Simulation summary

Within DFT-PBEsol, Zn(i) in alpha-quartz GeO2 (at the global minimum of its migration energy profile) (remark: a rival form or path lies close; not checked against measurements) is found to have a lowest eigenvalue of the elastic dipole tensor in charge state +2, with the Fermi level at the VBM (positive for lattice expansion) of 0.6 eV, an elastic dipole P_mid (intermediate eigenvalue, positive for outward expansion of the crystal), charge +2, E_F = VBM of 2.7 eV and a maximum principal elastic dipole, charge +2, E_F − E_VBM = 0 (positive for expansion) of 3.3 eV. Within dielectric-dependent r²SCAN hybrid on r²SCAN geometries, Co on Al's site at the threading screw (c-type) dislocation in AlN in P63mc (Burgers vector [0001], line along [0001], lowest core structure found, one defect per 10.0 Å of line) (remark: the same calculation in r2SCAN missed its lab check in Si) is found to have a defect–dislocation binding energy for q = -1, positive for attraction of 1.10 eV. The reaction O-Ti(OiPr)3* + H2O → O-Ti(OH)(OiPr)2* + iPrOH (co-reactant's ligand exchange; following O-H* + Ti(OiPr)4 → O-Ti(OiPr)3* + iPrOH; the grafted Ti is bonded to two O of the surface) on hydroxylated monoclinic ZrO2(-111), with 4.5 bridging OH per nm² (1.33 nm² cell) was studied in transition-state theory on rev-vdW-DF2//r²SCAN+rVV10 (remark: r2SCAN+rVV10 missed its lab check on barriers; the products lie above the transition state), where its log10 of the rate constant (s⁻¹) for reaction from the adsorbed state at 300 °C equals 5.4 and its log10 of the rate constant (s⁻¹) for reaction from the adsorbed state at 400 °C equals 6.3. Within optB88-vdW//rev-vdW-DF2, the reaction Ni(CH2CHCH2)2* → Ni(CH2CHCH2)* + CH2CHCH2* on Si-terminated NiSi2(111) precovered with 7.8 Cl per nm² (1.15 nm² cell) (remark: the same calculation in rev-vdW-DF2 missed its lab check on clean surfaces' barriers; the surface itself rearranges; the layer rearranges into a higher form than its reference, and a lower one may exist) is found to have an apparent activation barrier, referenced to the gas-phase reactant of 0.26 eV. Within PBEsol on r²SCAN+rVV10 geometries, a short-circuited VN(001)/PbTiO3(001)/VN(001) heterostructure with PbTiO3 in the tetragonal P4mm phase (16 cation planes, TiO2-terminated bottom and PbO-terminated top, rock-salt VN electrodes strained to the film, abrupt single-domain model) (remark: not checked against measurements; the electrode is strained by up to 5.3%) is found to have an energy asymmetry between the polar states, E(P_up) − E(P_down) of 0.18 J m⁻². Within LAK on r²SCAN geometries, an O atom (bonded to 1 In, 1 Ga and 1 Zn; 3.21 Å from the defect) at an O vacancy holding two H (charge +2; as one H on metal and a hydroxyl; the missing O was bonded to 1 In, 1 Ga and 2 Zn; nearest metals Zn at 1.9 Å, Zn at 2.0 Å, Ga at 2.2 Å, In at 2.4 Å and Ga at 3.5 Å) in amorphous In-Ga-Zn oxide (In:Ga:Zn = 1:4:1) (remark: such values missed their lab check; a learned potential made the glass; the structure isn't a minimum in HSE06) is found to have a ¹⁷O QCC (C_Q) of 4.22 MHz. The reaction PH3(g) → PH2* + H* (dissociative adsorption; PH2 goes to the B atom and H to the Ge atom) at the two atoms of one dimer (bare Ge and bare B) on unpassivated, adsorbate-free Ge(001) surface, 2×1 (2.56 nm² slab cell) was studied in transition-state theory on r²SCAN+rVV10 (remark: this method missed its lab check on barriers), where its log10 of the rate constant in s⁻¹ from the adsorbed state at 300 °C equals 5.8, its log10 of the rate constant in s⁻¹ from the adsorbed state at 400 °C equals 6.9 and its log10 of the rate constant in s⁻¹ from the adsorbed state at 500 °C equals 7.7. A Si atom (in C4H12NSi; bonded to 2 H and N, and to O of the surface) of the adsorbed product of the step O-H* + SiH2(NEt2)2 → O-SiH2(NEt2)* + HNEt2 on hydroxylated ZnO(10-10) surface of wurtzite with 3.0 terminal OH, 3.0 bridging OH and 3.0 H2O molecules per nm² (surface coverage 0.75 nm⁻²) was studied in PBEsol ΔSCF on r²SCAN+rVV10 geometries (remark: its lab check passed, but had no case like this; the product may have lower forms), where its Si 2p3/2 binding energy (referenced to the vacuum level of the adsorbate-free surface, calibrated to one measured line) equals 105.31 eV. gaseous Mo(acac)2 (name: bis(acetylacetonato)molybdenum) was studied in G0W0@ωB97X-D3(BJ)//ωB97X-D3(BJ) (remark: not checked against measurements), where its vertical ionization energy from occupied level 1 (counted from the HOMO, degenerate levels as one) equals 6.7 eV, its vertical ionization energy from occupied level 2 (counted from the HOMO, degenerate levels as one) equals 7.1 eV, its vertical ionization energy from occupied level 3 (counted from the HOMO, degenerate levels as one) equals 7.4 eV, its vertical ionization energy from occupied level 4 (counted from the HOMO, degenerate levels as one) equals 8.7 eV, its vertical ionization energy from occupied level 5 (counted from the HOMO, degenerate levels as one) equals 9.1 eV and its vertical ionization energy from occupied level 6 (counted from the HOMO, degenerate levels as one) equals 9.7 eV. Be interstitial migration in Ti in P63/mmc was studied in PBEsol on r²SCAN geometries (remark: the same calculation in r2SCAN missed its lab check), where its E_saddle,max − E_sub equals 1.85 eV. thermal ALD of NiSi on Ni/Si-terminated NiSi(111) from Ni(dmap)2, then SiH4 (doses: 10 Pa for 2 s then 100 Pa for 10 s, with 5 s purges, dmap: 1-dimethylamino-2-propoxide) was studied in a mean-field microkinetic model on RPBE//rev-vdW-DF2 (worse than guessing on published processes) (remark: this model missed its lab check; the precursor already loosens a ligand as it lands; the model has no sink for the precursor's carbon, so any that stays limits growth; saturation is unsure, as dense layers rebuild the surface; no growth of NiSi, with solid SiO2 favoured; that may be false, as this functional puts deposition too far uphill; not yet steady), where its net growth per cycle (GPC) of Ni at 400 °C equals 0.016 atoms/nm². An In atom (bonded to 6 O at 2.09 to 2.36 Å) in amorphous indium zinc oxide with an atomic In:Zn ratio of 2:1 (sample 8, generated by quenching, no defect introduced) was studied in LAK on r²SCAN geometries (remark: such values missed their lab check, which had only other elements; a learned potential made the glass), where its C_Q (e²qQ/h) of ¹¹⁵In equals -123 MHz. interstitial P in amorphous W4N (largest interstitial voids as initial sites, relaxed, arithmetic mean over sites) was studied in DFT-r2SCAN (remark: this method missed its lab check; a learned potential made the glass; some hops don't start from their lowest state; single hops understate the barrier to diffusion), where its E_m of the easiest single hop equals 1.53 eV and its solution energy at the saddle point of the lowest-barrier hop, relative to bulk P equals 0.89 eV. the ligand redistribution SnHCl3(g) + SiH4(g) → SnH2Cl2(g) + SiH3Cl(g) was studied in ωB97X-D3(BJ), where its entropy change of the reaction at 298 K and 1 bar equals 16.7 J/(mol K) and its zero-point energy correction to the reaction enthalpy equals 2.0 kJ/mol. an α-In2Se3-type In2SSe2 monolayer ordered S-In-Se-In-Se upward (reversed form (fourfold metal on top), relaxed cell, vs. polar form with fourfold metal at bottom) was studied in DFT-r2SCAN (remark: not checked against measurements), where its total energy referenced to the polar state equals 6.72 meV per 5-atom cell. Within a mean-field microkinetic model on optB88-vdW//rev-vdW-DF2 (worse than guessing on published processes), thermal (plasma-free) ALD of Ni on Ni(111), NiCl2 + SiH(CH3)3 chemistry (doses: 10 Pa for 2 s then 100 Pa for 10 s, with 5 s purges) (remark: this model missed its lab check; growth may be false or begin too cold, as the functionals may put it too far downhill; saturation is unsure, as dense layers rebuild the surface; no growth of Ni, with solid C favoured) is found to have a net growth per cycle (GPC) of Ni at 100 °C of 0.00 atoms/nm², a net growth per cycle (GPC) of Ni at 200 °C of 0.00 atoms/nm², a net growth per cycle (GPC) of Ni at 300 °C of 0.0061 atoms/nm² and a net growth per cycle (GPC) of Ni at 400 °C of 0.017 atoms/nm². An O atom (bonded to 1 Ga and 2 Zn at 1.82 to 1.91 Å) in amorphous Ga-Zn oxide (Ga:Zn = 5:1) (defect-free, quenched sample 5) was studied in LAK on r²SCAN geometries (remark: such values missed their lab check; a learned potential made the glass), where its ¹⁷O QCC (C_Q) equals 4.59 MHz. the reaction RhF6* → RhF5* + F* on Si-terminated MnP-type RhSi(011) (axes b < a < c) precovered with 20.2 Rh per nm² (1.58 nm² cell) was studied in rev-vdW-DF2 (remark: this method missed its lab check on clean surfaces' barriers; an adsorbed state may be short-lived), where its E_a from the adsorbed reactant equals 0.30 eV. Within RPBE//r²SCAN+rVV10, the reaction Co(N2H4)2* + 2 Cl* → Co vacancy + CoCl2(N2H4)2(g) at a top Co atom (originally bonded to 5 Cl) on CoCl2(10-14) slab (lateral cell area of 1.49 nm²) (remark: not checked against measurements; another spin state is close in energy; its electronic state is in doubt) is found to have an E_des of the etch product of 0.42 eV. Within DD-RSH-CAM, B on Bi's site in BiSbTe3 in P2/m (an ordered alloy) (remark: a further charge may be stable; this method missed its lab check) is found to have an only stable charge state of 0.00 e. Within ωB97X-D3(BJ), gaseous Zr(OH)2F2 is found to have a magnitude of the dipole moment of 3.34 D. An In atom (with a share of the trapped electrons; neighbours O at 2.17, 2.18, 2.20, 2.37 and 2.37 Å; nearest metal In at 2.86 Å; 2.74 Å from the defect) at interstitial H (charge -1; as a hydroxyl; nearest metals Zn at 2.6 Å, Ga at 2.7 Å, In at 2.7 Å, In at 2.7 Å and Zn at 3.1 Å) in amorphous phase of In-Ga-Zn-O with 2:1:1 cation stoichiometry was studied in LAK ΔSCF on r²SCAN geometries (remark: not checked against measurements; a learned potential made the glass; it may ionize in a larger cell; metals trap two of the electrons, and in HSE06 such forms are almost never as stable as charge +1; without the cell's charged background, about 0.2 eV higher per unit of positive charge), where its In 3d core-level binding energy shift relative to the In average in the defect-free film equals -0.33 eV. Within HSE06 on r²SCAN geometries, an interstitial W in porous organosilicate glass (SiCOH) (methyl:Si ratio 2:3) (q = +2, E_F = E_g/2 above the VBM, average of the lowest-energy sites of all cells) (remark: not checked against measurements; the glass is a bond-switching model) is found to have a solution energy relative to a free W atom of -0.62 eV. Within rev-vdW-DF2 with spin-orbit coupling, SnSSe (S-Sn-Se from the top) on ZrS2 in the AbC AbC stacking (site order bottom to top, uppercase = anion, coherently strained layers) (remark: not checked against measurements) is found to have a zone-center VBM energy with the top-side vacuum level set to zero of -6.220 eV, a share of the VBM partial charge density in layer 1 from the bottom of 1 %, a share of the VBM partial charge density in layer 2 from the bottom of 99 %, a M-valley conduction band edge E_c relative to the vacuum level on the upper side of -5.807 eV, a projected weight of the lowest-energy conduction band state on layer 1 from the bottom of 82 % and a projected weight of the lowest-energy conduction band state on layer 2 from the bottom of 18 %.